Simulation summary

| compound | space group | functional | energy of mixing from SrMo6S8 and SrW6S8 in the R-3 structure [meV/atom] |
|---|---|---|---|
| W3Mo3SrS8 | #1 | MACE-MPA-0 (machine-learned potential) | -15.61 |